| formula | space group | system | theory | remark | result |
|---|---|---|---|---|---|
| gas-phase reaction TiMe(OMe)3 → Ti(OMe)3 + Me | - | - | ωB97M-V//PBE0-D3(BJ) | - | ΔG$_{r}$ at 700 K and 1 bar 111 kJ mol⁻¹ |
| amorphous SiBCN with 8% H (modelled as Si28B24N54C8H10) | - | reaction Si-N + CH3OH → Si-OCH3 + H-N of one molecule with one Si-N bond, at one 1.84 Å bond picked for a low transition state and for a low product, with the attacked Si bonded to 4 N, and the leaving N to 3 Si at angles of 108° and 129° to the bond | r²SCAN+rVV10 | not checked against measurements; the glass is a bond-switching model; this glass's gap and easiest reactions may be those of defects | initial-state energy (molecule next to the bond) referenced to the free gas and the bare glass -1.08 eV |
| an extra Sn atom in amorphous Zr41Si11N48 | - | relaxed from the largest voids, mean over sites | r²SCAN | this method missed its lab check; a learned potential made the glass; other atoms move most in some hops; single hops understate the barrier to diffusion | activation energy of the lowest-barrier elementary jump 1.23 eV; solution energy at the transition state of the lowest-barrier hop (bulk Sn reference) 2.46 eV |
| amorphous InZnO_x (In/Zn = 5/1) | - | O atom (bonded to 3 In; to 4 In without the defect; 2.88 Å from the defect) at an O vacancy holding two H (charge 0; as two H on metals; the missing O was bonded to 2 In and 1 Zn; nearest metals Zn at 2.0 Å, In at 2.2 Å, In at 2.5 Å, Zn at 2.7 Å and In at 3.5 Å) | r²SCAN | not checked against measurements; a learned potential made the glass; includes a lasting rearrangement of the glass; with the core hole its sign may differ | initial-state chemical shift of the O 1s binding energy from its mean in the defect-free film -0.37 eV; initial-state ΔBE(O 1s) vs. the same atom without the defect -0.11 eV |
| HfSiO$_{4}$ | I4$_{1}$/amd | Si on the Hf site complexed with an Y dopant on a Hf site, charge -1, Cs symmetry, local vibrational mode: the only one, mostly of atoms other than the defect's Si, in a phonon gap | HSE06 at r²SCAN's lattice | its lab check passed, but had no case like this | harmonic vibrational frequency (96-site supercell, single k-point) 777 cm⁻¹ |
| gas-phase conversion of B(CH$_{3}$)$_{2}$(OCH$_{3}$) to B(CH$_{3}$)(OCH$_{3}$)$_{2}$ via protonolysis by CH$_{3}$OH with release of CH$_{4}$ | - | - | ωB97X-D3(BJ) | - | length of the newly formed B–O bond in the first product 1.37 angstrom; Mayer bond order (MBO) of the newly formed B–O bond in the first product 1.34; Hirshfeld charge of B in the first product 0.26 e; H–C internuclear separation for the new bond in the second-listed product 1.10 angstrom; MBO of the newly formed H–C bond in product 2 1.00 |
| ordered Ga$_{0.875}$Al$_{0.125}$As | F-43m | Mo dopant on a Ga site, ordered alloy, Wyckoff position 4a, coordinated by 4 As at an average distance of 2.46 Å | r²SCAN | this charge state isn't settled | Bader charge of the Mo atom in charge state 0 0.86 e |
| free-standing HfO$_{2}$ slab (parent phase: polar orthorhombic Pca21, orientation: (010), cation layers: 6) | - | polar axis c, 2×1 cell, bare, doped with 1 Ti for Hf per 53 Å² cell, dopants in the second cation layer at the face with the higher vacuum level before doping | one-shot HSE06 on r²SCAN+rVV10 orbitals and geometries | not checked against measurements; the k-mesh can miss a band edge | IE at the face with the higher vacuum level in the undoped film 8.76 eV; surface ionization energy, face with the lower undoped-film vacuum level 8.88 eV; electron affinity at the face with the higher vacuum level before doping 3.76 eV; electron affinity at the face with the lower vacuum level before doping 3.87 eV; calculated VBM–CBM gap (counting any surface states) 5.0 eV |
| regular Si-Si bond adjacent to the SiO$_{2}$-on-relaxed-Si$_{0.5}$Ge$_{0.5}$(001) interface | - | 0.7 Å into the Si0.5Ge0.5 from interface 2, total charge 0, reaction: Si-Si + H2O → Si-OH + H-Si | r²SCAN | one path at one site in one model; only H's modes are counted; not checked against measurements | zero-point energy contribution to the forward reaction barrier for hydrogen (¹H) -0.196 eV; ZPE correction to the forward barrier (D) -0.139 eV; ZPE(transition state) − ZPE(final state) for hydrogen -0.092 eV; ΔZPE of the reverse barrier with deuterium -0.065 eV; reaction-energy shift from zero-point motion for ¹H -0.104 eV; reaction-energy shift from zero-point motion for ²H -0.073 eV |
| bixbyite-structure In$_{2}$O$_{3}$(111) fluorinated to 3.4 F per nm² | - | reaction In* + en(g) → In(en)* (en = ethylenediamine) at a top In atom (originally bonded to 3 O and 3 F), in-plane supercell area: 1.78 nm2 | RPBE//r²SCAN+rVV10 | not checked against measurements | reaction energy of the ligand's uptake -0.16 eV |
| amorphous GaZnO_x (Ga/Zn = 1/5) | - | Ga atom (bonded to 4 O; 3.29 Å from the defect) at an O vacancy (charge +2; the missing O was bonded to 2 Ga and 1 Zn; nearest metals Zn at 2.3 Å, Ga at 2.9 Å, Ga at 2.9 Å, Zn at 3.0 Å and Zn at 3.2 Å) | HSE06 on r²SCAN geometries | such values missed their lab check; a learned potential made the glass; includes a lasting rearrangement of the glass | ⁷¹Ga QCC (C_Q) -22.1 MHz |
| gaseous SbF3 | - | name: antimony trifluoride | G0W0@ωB97X-D3(BJ)//ωB97X-D3(BJ) | not checked against measurements | electron binding energy of occupied level 2, numbered downward from the highest with degenerate levels taken together 14.9 eV; electron binding energy of occupied level 3, numbered downward from the highest with degenerate levels taken together 15.5 eV; electron binding energy of occupied level 4, numbered downward from the highest with degenerate levels taken together 16.2 eV; electron binding energy of occupied level 5, numbered downward from the highest with degenerate levels taken together 16.7 eV; electron binding energy of occupied level 6, numbered downward from the highest with degenerate levels taken together 20.2 eV; electron binding energy of occupied level 7, numbered downward from the highest with degenerate levels taken together 36.5 eV |
| distorted cubic TaN(100) without adsorbates | - | surface Ta atom (bonded to 5 N, and to Se of the adsorbate; 0.6 Å below the adsorbate-free surface's top heavy atom) beside reacted H2Se (split into HSe (on Ta) and H (on N)), surface concentration Γ = 0.65 nm⁻² | RPBE ΔSCF on r²SCAN+rVV10 geometries | its lab check passed, but had no case like this; the thin slab distorts; the surface is metastable, as it has a lower form; the slab is probably too thin, so it may be 0.4 eV off; its calibration, in a metal, may not carry over; other products may be lower | Ta 4f7/2 BE (vs. E$_{F}$, one-point calibration to experiment) 23.67 eV |
| Pt(111)/wz-Al$_{0.67}$Sc$_{0.33}$N(0001)/Pt(111) heterostructure under short-circuit conditions | - | 8 cation planes thick, ordered alloy with zigzag chains of the rarer cation, fcc Pt strained to fit the film, abrupt single-domain model, polarized from bottom to top, with one added H atom in the layer of cation plane 4 from the bottom, one per 55 Å², neutral cell | LDA on r²SCAN+rVV10 geometries | not checked against measurements | defect formation energy of the additional H, from H$_{2}$ at 0 K, without corrections 0.30 eV |
| adsorbate-free W (110) facet | - | surface W atom (bonded to 10 W, and to C of the adsorbate; level with the adsorbate-free surface's top heavy atom; one of 2 alike) beside the adsorbed product of the step CoCp2 → Co(C5H5)* + C5H5*, surface concentration Γ = 0.88 nm⁻² | RPBE ΔSCF on r²SCAN+rVV10 geometries | its lab check passed, but had no case like this; the product may have lower forms | W 4f7/2 BE (vs. E$_{F}$, one-point calibration to experiment) 31.11 eV; W 4f7/2 chemical shift referenced to the substrate's own W 4f7/2 line -0.28 eV |
| vitreous Zn$_{2}$SiO$_{4}$ | - | reaction Si-O + NH3 → Si-NH2 + H-O of one molecule with one Si-O bond, scission of one typical 1.64 Å bond, first shell of attacked Si: 4 O, of departing O: 1 Si + 2 Zn, O-centered angles involving this bond 121° and 125° | transition-state theory on r²SCAN+rVV10 | not checked against measurements; a learned potential made the glass; other bonds change too; may be several orders of magnitude too high; the search is unsure in glasses with a metal; the highest of 2 saddles; rough, as the saddle's unstable mode wasn't resolved; a higher saddle may lie on the way; no tunnelling or back reaction | log₁₀ of the pseudo-first-order rate constant per bond in s⁻¹, in equilibrium with gas at 1 bar and 25 °C -33.1 |